{"compound": "hydroxylated monoclinic ZrO2(-111) with 4.5 bridging OH nm⁻²", "system": "full inhibitor layer of 3-hexyne (bound by hexyne + H* → C6H11*), supercell area 1.33 nm², surface density 3.0 molecules per nm²", "method": "r²SCAN+rVV10", "remark": "sensitive to the site; this layer may not form", "mean length of the C-Zr bonds to the surface [Å]": 2.70, "mean length of the C-O bonds to the surface [Å]": 1.33, "mean Bader charge of a molecule's largest adsorbed fragment [e]": 0.61, "change in the cell's dipole moment from the uninhibited surface (positive if its positive end points outward) [e Å]": 0.26}
{"compound": "Bi-substituted anatase TiO2 with 2 Bi on the Ti sublattice and 1 vacancy on the O sublattice per 12 f.u.", "system": "minimum-energy configuration among those examined, no residual stress, sp. gr. P1, anatase parent-cell axes (a ≤ b), monodomain at constant strain and 0 K", "method": "LDA", "remark": "the same calculation in r2SCAN+rVV10 missed its lab check; the anatase cell is partly reconstructed", "lowest principal static permittivity": 20.7, "middle principal static permittivity": 29.6, "highest principal static permittivity": 31.4}